Simulation summary

InGa$_5$P$_6$ [#8]
functional: DFT-PBEsol
energy of formation: -0.37 eV/atom